ordered Ta0.5Nb0.5C (space group P-6m2) was studied in GGA-PBEsol, where its lowest optical phonon at the zone centre (negative if imaginary) equals 118.2 cm⁻¹.
Within WC, L12 Pt3Ga (space group Pm-3m) is found to have a computed band gap of 0.0 eV.
The (100) surface of tin silicide (SnSi2) (space group I-4m2) (8.2 Å film, hydrogen-capped) was studied in GGA-PBEsol, where its ionization potential equals 4.5 eV.
Pb2HfSnO6 (space group P4mm) was studied in MACE-MPA-0+D3(BJ) (machine-learned potential), where its volume equals 14 Å³/atom.
Within r²SCAN, a Ga substitutional on Si (site 1 of 4) in Si6C5Ge (space group Pmm2) (1 in 24) is found to have a density of states within about 0.4 eV of the Fermi level of 0.052 states/eV per atom.
Within LDA, C substituting for N (site 1 of 6) in Ga2AlN3 (space group P3m1) (16.7% C) (remark: doubtful) is found to have a net spin moment of the cell of 0.210 μB and a largest spin moment on one atom of 0.115 μB.
In2GaPSb2(010) (space group Imm2) (20.0 Å film) was studied in GGA-PBE, where its surface energy equals 0.4 J/m2.
Within GGA-PBE, a Sn substitutional on Al (site 3 of 4) in ordered In0.2Al0.8Sb (space group Cm) (1 in 12) is found to have a computed gap between filled and empty levels of 0.000 eV.
Within PET-OMat-S (machine-learned potential), a neutral Rh-site vacancy in A15 Nb3Rh (32-atom cell, Rh-rich) is found to have a formation energy of 4.1 eV.
GaAlNAs (space group R3m) was studied in GGA-PBEsol, where its density of states within about 0.2 eV of the Fermi level equals 0.150 states/eV per atom and its mean Fermi velocity equals 4.078 10⁵ m/s.
The (0001) surface of tin oxide (SnO2) (space group P3_221) (8.5 Å film) was studied in HSE06@PBE, where its electron affinity equals 5.6 eV. Experimentally, SnO2 (P42/mnm) has an electron affinity of 4.9 eV.
Within LDA, the (110) surface of titanium molybdenum nitride (TiMoN) (space group I4_1md) (4.4 Å film) is found to have a density of states within about 0.2 eV of the Fermi level of 1.035 states/eV per atom.
rhombohedral perovskite BiAlO3 was studied in r²SCAN (remark: doubtful: it includes the strain energy of another functional's geometry), where its formation energy equals -2.3 eV/atom.
Within r²SCAN, Ta2Mo intermetallic (space group Fmmm) is found to have a volume of 17 Å³/atom.
The (110) surface of hafnium niobium carbide (HfNbC2) (space group P4/mmm) (9.1 Å film) was studied in GGA-PBE, where its surface energy equals 1.5 J/m2.
Within r²SCAN, In2Ga2As3Sb(11-20) (space group R3m) (4.2 Å film) (remark: doubtful: it includes the strain energy of another functional's geometry) is found to have a surface energy of 0.5 J/m2.